Simulation summary

crystal & symmetry & system & method & remark & result \\
\hline
F/a-HfO₂ at 6.7 F atoms nm⁻² & - & Cl atom (in Cl5Si2; bonded to Si; one of 4 alike) of reacted Si2Cl6 (split into Cl5FSi2 (with F from the slab, on Hf) and Cl (on Hf)), adsorbate coverage of 0.84 per nm² & HSE06 ΔSCF on r2SCAN+rVV10 geometries & its lab check passed, but had no case like this; one small patch, and a learned potential made the glass; the surface is metastable, as it has a lower form; other products may be lower & Cl 2p3/2 binding energy (referenced to the vacuum level of the adsorbate-free surface, calibrated to one measured line) 206.19 eV \\
titanium trialuminide (TiAl₃) & I4/mmm & Br bound to the Ti vacancy, Br coordination: 3 Ti + 9 Al, one Al atom shifted from Al site to Ti site & r2SCAN & - & energy quantum of the softest of the three localised bromine vibrations with the host held fixed 19 meV; Br vibrational energy ħω (middle of three modes, frozen host lattice) 20 meV; highest vibrational mode energy ħω of Br (host atoms fixed) 21 meV \\